single H trapped at an O vacancy in amorphous In–Al–O with an In:Al cation ratio of 2:1, mean over sites, E_F = E_CBM, vs. ½O2 and ½H2
functional: HISS
remark: a learned potential made the glass; not checked against measurements; some of its traps are shallow in r2SCAN, and may ionise in a larger cell; at some sites another trap is over 1 eV lower
defect formation energy E^f[X^q] for q = -1: 4.54 eV

interstitial hydrogen near the Si2N2O/Si(001) heterointerface, 0.8 Å into a-Si2N2O from interface 1, 1 Si neighbours at q = +1, 1 Si neighbours at q = -1, E_F = E_VBM(Si), vs. H2 molecules
functional: DFT-HSE06
remark: one site in one model; not checked against measurements
E^f (q = -1): 1.31 eV